Calculated properties

compound  symmetry  functional  remark  calculated E_gap [eV]
Ni3S4  Fd-3m  GGA-PBEsol  -  0.00
C10H10AgN2S8  P-1  HSE06+D3(BJ)  doubtful: the result may owe much to the strain of another method's geometry  0.00